gas-phase reaction Mo((CH3)3CN)2(N(CH3)2)2 → MoH((CH3)3CN)2(N(CH3)2) + CH3NCH2
functional: ωB97M-V//PBE0-D3(BJ)
remark: not checked against measurements
ΔH_rxn at 298 K: 141.7 kJ mol⁻¹

reduced-density amorphous InGaZnO4 (ρ = 5.53 g cm⁻³), O atom (bonded to 3 Ga at 1.84 to 1.97 Å), defect-free, quenched sample 3
functional: r2SCAN meta-GGA
remark: such values missed their lab check; a learned potential made the glass
nuclear quadrupole coupling constant C_Q of ¹⁷O: 4.41 MHz
asymmetry η_Q of the quadrupole coupling tensor: 0.63

NMe3 adsorbed on amorphous Al2O3 with 7.2 OH per nm², coverage 0.90 per nm², intact
functional: r2SCAN+rVV10
remark: one small patch, and a learned potential made the glass; the surface is metastable, as it has a lower form
E_def,surf: 0.77 eV
deformation energy of the adsorbate: 0.08 eV
interaction energy between the deformed adsorbate and the deformed surface: -2.26 eV
E_c^nl contribution to E_ads: -0.36 eV

a free-standing (-101) film of 8 cation layers cut from monoclinic (P21/c) Hf0.5Zr0.5O2, Hf and Zr in alternate planes, bare
functional: r2SCAN+rVV10
remark: not checked against measurements
⟨d_bond⟩ in cation layer 1 from the surface (both faces averaged): 2.036 angstrom
⟨d_bond⟩ in cation layer 2 from the surface (both faces averaged): 2.132 angstrom
⟨d_bond⟩ in cation layer 3 from the surface (both faces averaged): 2.154 angstrom
⟨d_bond⟩ in cation layer 4 from the surface (both faces averaged): 2.132 angstrom

gas-phase ion-pair formation e⁻ + GeF(dmamp) → Ge(dmamp)⁺ + F⁻ + e⁻, dmamp: 1-dimethylamino-2-methyl-2-propoxo
functional: B2GP-PLYP-D3(BJ)//ωB97X-D3(BJ)
remark: not checked against measurements
thermochemical threshold at 0 K: 7.45 eV

single-layer CuInP2S6 with the CuInP2S6 structure, at +2% biaxial strain, uniform polarization reversal at fixed lattice
functional: HSE06 on r2SCAN+rVV10 geometries
remark: not checked against measurements; not at this method's own saddle
switching barrier: 274.48 meV per 10-atom cell

amorphous In2O3, O atom (bonded to 4 In at 2.12 to 2.48 Å), defect-free, quenched sample 1
functional: LAK on r2SCAN geometries
remark: such values missed their lab check; a learned potential made the glass
nuclear quadrupole coupling constant C_Q of ¹⁷O: 2.54 MHz

loss of H⁺ from [GaF2(H2O)4]⁺ to give [GaF2(OH)(H2O)3] in water
functional: ωB97M-V/SMD//B3LYP-D4 with 12 explicit outer waters
remark: this method missed its lab check; the method's mean absolute error on like measurements is 1.6 log units
pKa (25 °C): 6.7
standard free energy of reaction (ΔG°_r, 25 °C): 38.0 kJ mol⁻¹

a-HfO2 slab with 6.7 surface OH per nm², reaction O-[C3H9Si]* + HfCp2Cl2 → O-Hf(C5H5)2Cl* + [C3H9Si]Cl (HfCp2Cl2 = dichlorobis(cyclopentadienyl)hafnium) at a full inhibitor layer of (dimethylamino)trimethylsilane (bound by SiMe3(NMe2) + H* → SiC3H9* + C2H7N; 2.5 per nm²), 1.19 nm² cell
functional: ωB97M-V//r2SCAN+rVV10
remark: not checked against measurements; one patch of a glass that a learned potential made
overall energy change of reaction from isolated reactants to isolated products: 0.08 eV

electron-impact ion-pair formation from gas-phase Rh(C2H4) giving C2H4⁺ + Rh⁻
functional: B2GP-PLYP-D3(BJ)//ωB97X-D3(BJ)
remark: not checked against measurements; an atom's spin-orbit lowering may be too small
thermochemical threshold at 0 K: 11.18 eV

antipolar orthorhombic (Pbca) HfO2 with Si on 6.25% of the cation sites, with the dopants filling adjacent cation planes in turn, normal to the polar phase's c axis, stress-free, Hf30Si2O64 cell
functional: HSE06 on r2SCAN+rVV10 geometries
remark: not checked against measurements
total energy relative to the ferroelectric orthorhombic phase (Pca21): 19.6 meV per formula unit

gas-phase bond fission of RuOI2 yielding RuI2 + O
functional: r2SCAN-D4//ωB97X-D3(BJ)
remark: not checked against measurements; a ground state's spin is unsure
energy required to break the bond at T = 0 K: 4.76 eV

gaseous AcOtBu, name: tert-butyl acetate
functional: ωB97X-D3(BJ)
min. signed Hirshfeld charge on one CH3 unit: 0.02 e
maximum Hirshfeld partial charge among the CH3 groups: 0.07 e
lowest charge from Hirshfeld population analysis on any C site without bonds to H: 0.07 e
highest Hirshfeld net atomic charge on one carbon with no bonded hydrogen neighbours: 0.21 e
Hirshfeld q_min(O): -0.28 e
most positive oxygen Hirshfeld atomic charge: -0.12 e

reaction Si(OSiH3)2F-OSiH3 + HF + CH3COOH (aq, Si-O cleavage, SiO2 cluster model), 3 further explicit waters, etchant at 1 mol/L, its parts already together, associative path
functional: LC-ωPBE-D3(BJ)/SMD//B3LYP-D4
remark: this method missed its lab check; in ωB97M-V/SMD it lies below a neighboring minimum, so is no barrier from that side
ΔG(separated reactants → TS2) at 25 °C (H transfer): 36.3 kJ mol⁻¹
Gibbs free energy change from the isolated reactants to transition state 3 (silicon–oxygen bond scission) at 25 °C: 46.2 kJ mol⁻¹

m-ZrO2 (-111) slab in vacuum (P21/c, 3 cation layers), bare
functional: r2SCAN+rVV10
remark: not checked against measurements; the k-mesh can miss a band edge
VBM depth below the mean vacuum level of the two faces: 6.84 eV
electron affinity referenced to the mean vacuum level of the two surfaces: 2.73 eV
computed VBM–CBM gap (counting any surface states): 4.11 eV

isolated neutral S–As atom pair, lowest electronic state found, spin-unrestricted
functional: scalar-relativistic CCSD(T)
remark: unlike r2SCAN's
excess of α over β electrons at an interatomic distance of 0.4 Å: 1
excess of α over β electrons at an interatomic distance of 0.6 Å: 1

elementary step Si(CH3)2(OC(CH3)(CHC(CH3)(O)))* → Si(CH3)2* + acac* over Ir(111), acac: acetylacetonate
functional: rev-vdW-DF2
remark: this method missed its lab check
reaction barrier measured from the adsorbed reactant: 0.69 eV

amorphous SiO2 with 4.1 OH per nm², (cyclopentadienyl)tris(dimethylamido)hafnium adsorbed on a full inhibitor layer of trimethoxy(phenyl)silane (bound by SiPh(OMe)3 + H* → SiC8H11O2* + CH4O; 2.1 per nm²), less one molecule per cell,, 1.45 nm² cell
functional: ωB97M-V//r2SCAN+rVV10
remark: not checked against measurements; one patch of a glass that a learned potential made; the reference layer relaxed to a lower form; the slab has a lower form
non-dissociative adsorption energy (negative if bound): -1.20 eV

Al (Fm-3m, No. 225), (111) cleavage with Zr replacing Al atoms at the fracture plane, 3.63 Zr per nm² or 1 per 4 primitive cells of the plane, neutral cell, cut between atomic planes 2.30 Å apart
functional: r2SCAN meta-GGA
remark: not checked against measurements
ideal work of separation to form two relaxed surfaces: 2.00 J m⁻²

O-deficient site (V_O) with 2 H added, close to the a-SiO2/a-InGaZnO4 interface, 5.6 Å into the amorphous SiO2 from interface 1
functional: r2SCAN meta-GGA
remark: one site in one model; shallow levels aren't counted; the passivant doesn't stay bonded at the defect; includes a wider rearrangement of the stack
thermodynamically stable charge state for all Fermi levels in the gap of amorphous InGaZnO4: 4 e

otherwise H-saturated Si(001)(2×1), reaction SiH2Cl2(g) → SiH2Cl* + Cl* (dissociative adsorption; SiH2Cl goes to the Sn atom and Cl to the Si atom) at the two atoms of one dimer (bare Si and bare Sn), 2.36 nm² cell
functional: transition-state theory on r2SCAN+rVV10
remark: this method missed its lab check on barriers; a barrierless path may exist
log10 of the number of barrier crossings per second per free site from the gas at 1 Torr, 400 °C: 1.2
log10 of the number of barrier crossings per second per free site from the gas at 1 Torr, 600 °C: 1.3
log10 of the number of barrier crossings per second per free site from the gas at 1 Torr, 800 °C: 1.4
log10 of the number of barrier crossings per second per free site from the gas at 1 Torr, 1000 °C: 1.5
log10 of the rate coefficient in s⁻¹ for crossing the barrier out of the adsorbed state at 400 °C: 9.3
log10 of the rate coefficient in s⁻¹ for crossing the barrier out of the adsorbed state at 600 °C: 9.9

sublimation Mo2(iPr-amd)2(OAc)2(s) → Mo2(iPr-amd)2(OAc)2(g), molecular crystal, space group P-1, 1 formula unit per primitive cell
functional: PBE0-D4//rev-vdW-DF2
remark: the same calculation in rev-vdW-DF2 missed its lab check on differences between like compounds
static-lattice sublimation energy: 145.2 kJ mol⁻¹
ΔH_sub(298 K) estimated as ΔE_static − 2RT: 140.2 kJ mol⁻¹
D4 term of the sublimation energy excluding zero-point and thermal effects: 176.6 kJ mol⁻¹

a-In–Ga–Zn–O with cation ratio In:Ga:Zn = 2:1:1, O atom (bonded to 2 In and 1 Zn; 3.26 Å from the defect) at an O vacancy holding two H (charge 0; as two H on metals; the missing O was bonded to 4 In; nearest metals In at 1.9 Å, In at 2.4 Å, In at 2.6 Å, In at 3.5 Å and In at 3.6 Å)
functional: r2SCAN meta-GGA
remark: not checked against measurements; a learned potential made the glass; includes a lasting rearrangement of the glass; with the core hole its sign may differ
initial-state ΔBE(O 1s) vs. the O mean in the defect-free film: -0.02 eV
O 1s binding energy shift in the initial-state approximation, relative to the same atom without the defect: -0.05 eV

hcp Ru(0001) / 7 S atoms nm⁻² / hcp Ru(0001), listed from the bottom up, close-packed rows parallel
functional: RPBE
remark: the same calculation in r2SCAN missed its lab check; an idealized interface; the parted faces rebuild; a lower structure may exist
work of separation at the weakest cut: 2.20 J m⁻²

V_Si near the interface of 4H-SiC with SiO2 on both polar c-plane faces, 1.3 Å into the 4H-SiC from interface 2, the C face, (000-1), of 4H-SiC against SiO2, at a site bonded to 4 C
functional: HSE06 hybrid DFT
remark: one site in one model; the defect moves or rebonds away from this site; this method missed its lab check
isotropic C-13 hyperfine coupling of the atom with the largest spin density, charge state -1: 123.6 MHz

Al adatom on Al/Cu-terminated θ-CuAl2(101), top atoms shifted to the lowest form found in the cut's own cell
functional: r2SCAN meta-GGA
remark: not checked against measurements; this form of the face wouldn't be stable in equilibrium; the path runs obliquely to this direction
ν_0 along [-1-11] from the Vineyard formula: 75 THz
magnitude of the imaginary phonon frequency at the diffusion saddle point, along [-1-11]: 1.8 THz

gas-phase ion-pair formation e⁻ + Si(OH)2(OMe) → Si(OH)2⁺ + OCH3⁻ + e⁻
functional: r2SCAN-D4//ωB97X-D3(BJ)
remark: not checked against measurements
thermochemical threshold at 0 K: 10.33 eV

a-In–Ga–Zn–O with cation ratio In:Ga:Zn = 10:1:1, O atom (bonded to 3 In; 2.81 Å from the defect) at an O vacancy holding one H (charge +1; as H on metal; the missing O was bonded to 3 In; nearest metals In at 2.0 Å, In at 2.3 Å, In at 2.4 Å, In at 3.1 Å and In at 3.6 Å)
functional: HSE06 on r2SCAN geometries
remark: such values missed their lab check; a learned potential made the glass
nuclear quadrupole coupling constant C_Q of ¹⁷O: 4.53 MHz

Ta in place of one Rh atom 2.2 Å below the Rh(111) surface
functional: rev-vdW-DF2
remark: this method missed its lab check on pure metals
E_f(Ta_Rh) with respect to solid Ta and Rh: -2.64 eV
segregation energy E_seg with respect to the same type of site at a depth of 4.3 Å (negative if this site is favoured): -0.56 eV

isolated neutral Mg–Cs atom pair, lowest electronic state found, classical scattering by the repulsive part of the potential, Cs striking Mg at rest, by laboratory energy
functional: scalar-relativistic r2SCAN
remark: not checked against measurements
S_n at 647 eV: 736 eV Å²
S_n at 1940 eV: 1220 eV Å²
S_n at 6468 eV: 2020 eV Å²
S_n at 19405 eV: 2820 eV Å²

an O vacancy with added F near the interface of amorphous Al2O3 on amorphous InGaZnO4, 5.1 Å into the amorphous Al2O3 from interface 2
functional: r2SCAN meta-GGA
remark: one site in one model; includes a wider rearrangement of the stack; a lower structure may be missing; not checked against measurements
F binding energy with E_F at the valence band edge of a-InGaZnO4 (free-atom reference, positive = bound): 2.87 eV
E_bind of F (isolated-atom reference, positive = stable against loss of the atom), E_F at mid-gap of amorphous InGaZnO4: 3.62 eV
binding energy of F relative to a free F atom (positive if bound), Fermi level at the CBM of amorphous InGaZnO4: 4.38 eV

C2H6* → C2H5* + H* step on the Si-terminated PtSi(011) slab (axes b < a < c)
functional: RPBE//rev-vdW-DF2
remark: the reactant is unbound in this method, so this means little
reaction barrier measured from the adsorbed reactant: 1.39 eV